Simulation summary

r2SCAN molecular dynamics run on β-Si3N4(0001) with 6.0 NH2 and 6.0 NH per nm², then modified (NH2 replaced by Br: 0.7 per nm²), recoil ejection of Br from the surface, outward normal impulse on the bromine atom, bound to 1 surface silicon atom and recessed 0.28 Å from the highest atom, recoil energy 6.064 eV, one trajectory in a 1.50 nm² cell at 0 K finished: highest force resisting the escape of Br from the surface = 1.81 eV/Å, outward normal displacement of Br at peak force = 0.71 Å, off-normal flight angle at the point of Br escape = 6 °, surface-parallel component of the Br kinetic energy at escape = 0.03 eV, slab KE as Br clears the surface = 0.24 eV, largest displacement of any substrate atom when the bromine atom breaks free of the surface = 0.30 Å